NaSbI4 (space group C2/m) / DFT-r2SCAN / mh* along the heaviest direction: 2.54 mₑ / energy separation between the highest and second-highest valence bands at the VBM k-point: 0.22 eV / smallest splitting between the lowest and next conduction bands near the conduction band minimum: 0.45 eV / minimum energy spacing between the highest and second-highest valence bands near the band edge: 0.03 eV / energy separation between the CBM and the opposite-spin conduction band edge: 0.00 eV / magnitude of the exchange splitting of the valence band edge: 0.00 eV
YOBr (space group P4/nmm) / DFT-r2SCAN / mh* along the heaviest direction: 2.29 mₑ / energy separation between the highest and second-highest valence bands at the VBM k-point: 0.10 eV / smallest splitting between the lowest and next conduction bands near the conduction band minimum: 0.43 eV / minimum energy spacing between the highest and second-highest valence bands near the band edge: 0.04 eV / direction-averaged effective mass of electrons or holes, whichever is heavier (r2SCAN): 1.83 mₑ / electron–hole mass asymmetry at the r²SCAN level (larger mean mass divided by smaller): 2.66
YInS3 (space group R3m) / r²SCAN+rVV10 / mh* along the heaviest direction: 1.70 mₑ / energy separation between the highest and second-highest valence bands at the VBM k-point: 0.00 eV / smallest splitting between the lowest and next conduction bands near the conduction band minimum: 2.60 eV / minimum energy spacing between the highest and second-highest valence bands near the band edge: 0.00 eV / energy separation between the CBM and the opposite-spin conduction band edge: 0.00 eV / magnitude of the exchange splitting of the valence band edge: 0.00 eV
BeBr2 (space group Ibam) / r²SCAN+rVV10 / mh* along the heaviest direction: 13.8 mₑ / energy separation between the highest and second-highest valence bands at the VBM k-point: 0.55 eV / smallest splitting between the lowest and next conduction bands near the conduction band minimum: 0.12 eV / minimum energy spacing between the highest and second-highest valence bands near the band edge: 0.32 eV / energy separation between the CBM and the opposite-spin conduction band edge: 0.00 eV / magnitude of the exchange splitting of the valence band edge: 0.00 eV
Ba2TaO3N (space group Immm) / a calculation of effective masses (r²SCAN on HSE06's structure, without spin-orbit coupling) / mh* along the heaviest direction: 46.83 mₑ / energy separation between the highest and second-highest valence bands at the VBM k-point: 0.80 eV / smallest splitting between the lowest and next conduction bands near the conduction band minimum: 1.02 eV / minimum energy spacing between the highest and second-highest valence bands near the band edge: 0.69 eV / energy separation between the CBM and the opposite-spin conduction band edge: 0.00 eV / magnitude of the exchange splitting of the valence band edge: 0.00 eV
HgZnI4 (space group I-4) / DFT-r2SCAN / mh* along the heaviest direction: 1.14 mₑ / energy separation between the highest and second-highest valence bands at the VBM k-point: 0.06 eV / smallest splitting between the lowest and next conduction bands near the conduction band minimum: 1.56 eV / minimum energy spacing between the highest and second-highest valence bands near the band edge: 0.00 eV / energy separation between the CBM and the opposite-spin conduction band edge: 0.00 eV / magnitude of the exchange splitting of the valence band edge: 0.00 eV
LiNbO3-type ZnSnO3 (space group R3c) / DFT-r2SCAN / mh* along the heaviest direction: 6.30 mₑ / energy separation between the highest and second-highest valence bands at the VBM k-point: 0.00 eV / minimum vertical separation between the two lowest conduction bands near the CBM: 4.43 eV / minimum energy spacing between the highest and second-highest valence bands near the band edge: 0.00 eV
Ga2AsSeCl (space group Pmn2_1) / DFT-r2SCAN (remark: or more) / mh* along the heaviest direction: 50 mₑ
TlI3 (space group Pnma) / r²SCAN+rVV10 / mh* along the heaviest direction: 2.57 mₑ / energy separation between the highest and second-highest valence bands at the VBM k-point: 0.02 eV / smallest splitting between the lowest and next conduction bands near the conduction band minimum: 0.00 eV / minimum energy spacing between the highest and second-highest valence bands near the band edge: 0.00 eV
Zn4B6O13 (space group I-43m) / DFT-r2SCAN / mh* along the heaviest direction: 4.61 mₑ / energy separation between the highest and second-highest valence bands at the VBM k-point: 0.30 eV / smallest splitting between the lowest and next conduction bands near the conduction band minimum: 3.74 eV / minimum energy spacing between the highest and second-highest valence bands near the band edge: 0.00 eV / energy separation between the CBM and the opposite-spin conduction band edge: 0.00 eV / magnitude of the exchange splitting of the valence band edge: 0.00 eV
RbAg3Se2 (space group C2/m) / r²SCAN+rVV10 / mh* along the heaviest direction: 5.76 mₑ / energy separation between the highest and second-highest valence bands at the VBM k-point: 0.25 eV / smallest splitting between the lowest and next conduction bands near the conduction band minimum: 1.25 eV / minimum energy spacing between the highest and second-highest valence bands near the band edge: 0.02 eV / average effective mass of the heavier carrier: 0.72 mₑ / contrast in directionality between electrons and holes: 10.7
AgP6I (space group P-1) / DFT-r2SCAN / mh* along the heaviest direction: 8.94 mₑ / energy separation between the highest and second-highest valence bands at the VBM k-point: 0.38 eV / smallest splitting between the lowest and next conduction bands near the conduction band minimum: 0.22 eV / minimum energy spacing between the highest and second-highest valence bands near the band edge: 0.06 eV / energy separation between the CBM and the opposite-spin conduction band edge: 0.00 eV / magnitude of the exchange splitting of the valence band edge: 0.00 eV
K2Sn2O3 (space group I2_13) / r²SCAN+rVV10 / mh* along the heaviest direction: 0.25 mₑ / energy separation between the highest and second-highest valence bands at the VBM k-point: 2.31 eV / smallest splitting between the lowest and next conduction bands near the conduction band minimum: 0.00 eV / minimum energy spacing between the highest and second-highest valence bands near the band edge: 2.16 eV / average effective mass of the heavier carrier: 0.91 mₑ
SbSeCl (space group Pnma) / DFT-r2SCAN / mh* along the heaviest direction: 1.85 mₑ / m*_DOS,h: 1.56 mₑ / energy separation between the highest and second-highest valence bands at the VBM k-point: 0.60 eV / minimum energy spacing between the highest and second-highest valence bands near the band edge: 0.26 eV
Ag2SrSnS4 (space group I222) / DFT-r2SCAN / mh* along the heaviest direction: 1.033 mₑ / energy separation between the highest and second-highest valence bands at the VBM k-point: 2.05 eV
chalcopyrite CuBSe2 (space group I-42d) / r²SCAN+rVV10 / mh* along the heaviest direction: 0.65 mₑ / energy separation between the highest and second-highest valence bands at the VBM k-point: 0.29 eV / smallest splitting between the lowest and next conduction bands near the conduction band minimum: 0.70 eV / minimum energy spacing between the highest and second-highest valence bands near the band edge: 0.23 eV / energy separation between the CBM and the opposite-spin conduction band edge: 0.00 eV / magnitude of the exchange splitting of the valence band edge: 0.00 eV
NaTi2N3 (space group Cmcm) / DFT-r2SCAN / mh* along the heaviest direction: 8.47 mₑ / energy separation between the highest and second-highest valence bands at the VBM k-point: 0.66 eV / smallest splitting between the lowest and next conduction bands near the conduction band minimum: 1.46 eV / minimum energy spacing between the highest and second-highest valence bands near the band edge: 0.56 eV / average effective mass of the heavier carrier: 0.20 mₑ
NaSnAs (space group Pca2_1) / DFT-r2SCAN / mh* along the heaviest direction: 0.86 mₑ / energy separation between the highest and second-highest valence bands at the VBM k-point: 0.18 eV / smallest splitting between the lowest and next conduction bands near the conduction band minimum: 0.00 eV / minimum energy spacing between the highest and second-highest valence bands near the band edge: 0.00 eV / average effective mass of the heavier carrier: 0.77 mₑ
Li4Mn2CuAs3 (space group P6_3/mmc) / DFT-r2SCAN (remark: or more) / mh* along the heaviest direction: 50 mₑ
Sc3Ga5O12 (space group P2_1) / DFT-r2SCAN / mh* along the heaviest direction: 26.5 mₑ / energy separation between the highest and second-highest valence bands at the VBM k-point: 0.05 eV / smallest splitting between the lowest and next conduction bands near the conduction band minimum: 1.18 eV / minimum energy spacing between the highest and second-highest valence bands near the band edge: 0.00 eV / energy separation between the CBM and the opposite-spin conduction band edge: 0.00 eV / magnitude of the exchange splitting of the valence band edge: 0.00 eV
NaPbAs (space group P6_3mc) / DFT-r2SCAN / mh* along the heaviest direction: 1.92 mₑ / m*_DOS,h: 2.34 mₑ / energy separation between the highest and second-highest valence bands at the VBM k-point: 0.71 eV / minimum energy spacing between the highest and second-highest valence bands near the band edge: 0.31 eV / p-type Nv*K*: 12.2
BaAu2GeSe4 (space group I222) / DFT-PBE / mh* along the heaviest direction: 2.26 mₑ / m*_DOS,h: 0.80 mₑ / energy separation between the highest and second-highest valence bands at the VBM k-point: 0.90 eV / minimum energy spacing between the highest and second-highest valence bands near the band edge: 0.80 eV
Mg3ZnO4 (space group I4/mmm) / DFT-r2SCAN (remark: or more) / mh* along the heaviest direction: 50 mₑ
SnP2S6 (space group R3) / DFT-r2SCAN (remark: or more) / mh* along the heaviest direction: 50 mₑ
Li2SnSiS4 (space group I-42m) / r²SCAN+rVV10 / mh* along the heaviest direction: 0.81 mₑ / energy separation between the highest and second-highest valence bands at the VBM k-point: 0.51 eV / smallest splitting between the lowest and next conduction bands near the conduction band minimum: 0.47 eV / minimum energy spacing between the highest and second-highest valence bands near the band edge: 0.21 eV
zinc-blende MnSe (space group F-43m) / DFT-r2SCAN / mh* along the heaviest direction: 4.29 mₑ / energy separation between the highest and second-highest valence bands at the VBM k-point: 0.29 eV / smallest splitting between the lowest and next conduction bands near the conduction band minimum: 0.45 eV / minimum energy spacing between the highest and second-highest valence bands near the band edge: 0.00 eV
CuI (space group P-3m1) / DFT-r2SCAN / mh* along the heaviest direction: 2.82 mₑ / energy separation between the highest and second-highest valence bands at the VBM k-point: 0.00 eV / smallest splitting between the lowest and next conduction bands near the conduction band minimum: 1.41 eV / minimum energy spacing between the highest and second-highest valence bands near the band edge: 0.00 eV / electron effective mass averaged in the layer plane from r2SCAN: 0.32 mₑ; vs expt.: CuI (F-43m): hole mass 1.4 m_e (from emission band temperature shift, exciton-electron collision emission)
Li5CuI3Br3 (space group P31m) / r²SCAN+D4 (remark: or more) / mh* along the heaviest direction: 50 mₑ
NaLiHgS2 (space group P3m1) / DFT-r2SCAN / mh* along the heaviest direction: 2.25 mₑ / energy separation between the highest and second-highest valence bands at the VBM k-point: 0.00 eV / minimum vertical separation between the two lowest conduction bands near the CBM: 3.70 eV / minimum energy spacing between the highest and second-highest valence bands near the band edge: 0.00 eV / energy separation between the CBM and the opposite-spin conduction band edge: 0.00 eV / magnitude of the exchange splitting of the valence band edge: 0.00 eV
cubic SrTiO3 (space group Pm-3m) / DFT-r2SCAN / mh* along the heaviest direction: 1.838 mₑ / energy separation between the highest and second-highest valence bands at the VBM k-point: 0.00 eV
In2TeSe2 (space group Cc) / r²SCAN+rVV10 / mh* along the heaviest direction: 1.93 mₑ / energy separation between the highest and second-highest valence bands at the VBM k-point: 0.09 eV / smallest splitting between the lowest and next conduction bands near the conduction band minimum: 0.38 eV / minimum energy spacing between the highest and second-highest valence bands near the band edge: 0.02 eV
MgAl2Te2S2 (space group P-3m1) / DFT-r2SCAN / mh* along the heaviest direction: 7.04 mₑ / m*_DOS,h: 2.35 mₑ / energy separation between the highest and second-highest valence bands at the VBM k-point: 0.00 eV / minimum energy spacing between the highest and second-highest valence bands near the band edge: 0.00 eV / Nv*K* (electrons): 10.5